First-principles data

Compound & Space group & Case & Method & Remark & Result \\
\hline
ferroelectric orthorhombic hafnium oxide & - & oxygen divacancy, ground-state structure at each charge state q & HSE & not checked against measurements & lowest diagonal component of the elastic dipole tensor in its principal axes, for charge state -2 and a Fermi level at the valence band edge (positive if it swells the crystal) -10.1 eV; elastic dipole tensor, middle principal component, q = -2, E$_F$ at VBM, positive if the defect expands the lattice 3.7 eV; P$_{max}$(q = -2, E$_F$ = E$_{VBM}$), largest eigenvalue of the elastic dipole tensor (positive = expansion) 5.7 eV \\
4H-SiC & P63mc & Ag on Si's site, in its lowest form at each charge & DD-r²SCAN & the spin is unsure; not checked against measurements & lowest diagonal component of the elastic dipole tensor in its principal axes, for charge state -1 and a Fermi level at the valence band edge (positive if it swells the crystal) 9.2 eV; elastic dipole tensor, middle principal component, q = -1, E$_F$ at VBM, positive if the defect expands the lattice 9.2 eV; P$_{max}$(q = -1, E$_F$ = E$_{VBM}$), largest eigenvalue of the elastic dipole tensor (positive = expansion) 22.5 eV \\